crystal & space group & system & functional & remark & result \\
\hline
Ca$_4$FeNi$_2$C$_5$ & C2/m & -3% biaxial strain in the (001) plane & DFT (r2SCAN) & not the ground state & magnetic moment 0.2 μB per atom \\
BaSiS$_3$ & C2/m & - & DD-RSH-CAM & - & computed bandgap energy 4.6 eV \\
PbGe3Se6 & Pm & +2.25% shear strain between [100] and [010] & hybrid DFT (HSE06) & - & DOS within ~0.2 eV of E$_F$ 0.219 states/eV per atom \\
Pd$_9$AuSn$_2$ & P4/mmm & - & DFT (PBEsol) & without LO-TO splitting & highest phonon wavenumber at q = 0 (without LO–TO splitting) 209 1/cm \\